DFT results

[r2SCAN+rVV10] Cs2PdBr4Cl2 [I4/mmm]: volume per atom = 31.5 Å3/atom
[PBEsol] B1 ThC: volume per atom = 18.6 Å3/atom